First-principles data

ordered Ge0.75Si0.25 [No. 25], (010)-oriented surface, 13.0 Å film, hydrogen-capped; mBEEF; ionization potential 4.8 eV
Al2GeO5 [No. 63], (001)-oriented surface, 14.2 Å film; SCAN; ionization potential 8.4 eV
ordered Cd0.75Zn0.25S0.25Te0.75 [No. 160], (11-20)-oriented surface, 11.0 Å film; optPBE-vdW; ionization potential 5.5 eV
SrCdAsI [No. 166], two-dimensional crystal, 1 layer; optB88-vdW; ionization potential 5.7 eV
CaMgP2Se6 [R3], sheet, 1 layer; r²SCAN+D3(BJ); ionization potential 6.5 eV
diyttrium tritelluride [No. 70], (010)-oriented surface, 12.1 Å film; HSE06 hybrid DFT; ionization potential 5.5 eV
SrLaAuGe [No. 216], (110)-oriented surface, 10.6 Å film; r2SCAN meta-GGA; ionization potential 2.9 eV
SrScAgTe3 [No. 11], (010)-oriented surface, 8.5 Å film; DFT (PBEsol); ionization potential 4.8 eV
MgAs2, film, in (001) orientation,, about 8 Å thick; optB88-vdW; ionization potential 4.5 eV
YAlN2 [No. 33], (010)-oriented surface, 10.5 Å film; optB88-vdW; ionization potential 3.9 eV
ordered W0.5Mo0.5S0.5Se1.5 [No. 11], two-dimensional crystal, 1 layer; HISS (remark: doubtful); ionization potential 6.1 eV
Rb4Au2O [No. 12], (010)-oriented surface, 10.8 Å film; DFT (PBEsol); ionization potential 2.8 eV
CsNaTe [No. 129], (100)-oriented surface, 7.9 Å film; r2SCAN meta-GGA; ionization potential 3.9 eV
SrBiSe2F, sheet; optPBE-vdW; ionization potential 5.4 eV
HfZr2S6, two-dimensional crystal; HSE12s; ionization potential 7.2 eV
NaBeP [No. 187], (11-20)-oriented surface, 20.1 Å film; mTASK; ionization potential 4.1 eV
ZrSnS4 [P21], (100) surface, 6.2 Å film; r²SCAN+D3(BJ)-ATM; ionization potential 6.9 eV
SrMg2O3 [No. 71], (010)-oriented surface, 8.3 Å film; HSE06 hybrid DFT; ionization potential 5.4 eV
Al3AsSb2 [No. 186], (10-10)-oriented surface, 7.3 Å film; rSCAN; ionization potential 5.1 eV
ordered Cd0.5Hg0.5Se [No. 8], (010)-oriented surface, 6.5 Å film; HISS; ionization potential 6.2 eV
Ge3Se2Te [No. 11], (010)-oriented surface, 8.1 Å film; HSE06 hybrid DFT; ionization potential 4.9 eV
Rb2CuAuCl6 [No. 139], (100)-oriented surface, 14.0 Å film; DFT (PBEsol); ionization potential 6.0 eV
Ba4CaTe5 [R-3m], (11-20) surface, 7.2 Å film; MS0; ionization potential 3.8 eV
CaBi2S4, V_{Bi}^{0} center in a sheet, 28-atom cell; r²SCAN+D3(BJ)-ATM (remark: doubtful); ionization potential 6.1 eV
KCeSe4 [No. 125], (100)-oriented surface, 12.5 Å film; HSE06 hybrid DFT; ionization potential 5.2 eV
GaAl2P2Sb [No. 8], (010)-oriented surface, 8.0 Å film; r2SCAN meta-GGA; ionization potential 5.6 eV
AuCuSeS3 [No. 11], (001)-oriented surface, 22.9 Å film; r2SCAN meta-GGA; ionization potential 5.2 eV
KMnO4 [Pnma], (001) surface, 11.1 Å film; DFT (PBEsol); ionization potential 7.6 eV
CsNa2F3 [Immm], (010) surface, 11.4 Å film; SOGGA; ionization potential 5.9 eV
CuVO3 [No. 8], (010)-oriented surface, 11.0 Å film; r2SCAN meta-GGA; ionization potential 4.7 eV
PbGe2Br6, Pb_{Ge}^{0} center in a sheet, 27-atom cell; HISS; ionization potential 7.5 eV
ZnAlAsS [No. 160], (11-20)-oriented surface, 9.8 Å film; N12; ionization potential 5.3 eV